First-principles data

- alpha-quartz SiO2 [P3221], Ge on Si's site next to interstitial K, charge 0, spin 1/2, about C1 symmetry, nucleus: K with 8 O at 2.43 to 2.88 Å, part of the defect, 3.09 Å from the atom with the most spin: HSE (remark: this charge is never the stable one; the isotropic part lacks core polarization) principal ³⁹K hyperfine value (smallest in size) 0.77 MHz, principal ³⁹K hyperfine value (middle in size) 0.78 MHz, principal ³⁹K hyperfine value (largest in size) 1.04 MHz